{"formula": "AlInC3N6", "sg": "R3c", "xc": "DFT-LDA", "conduction-band effective mass [mₑ]": 0.95}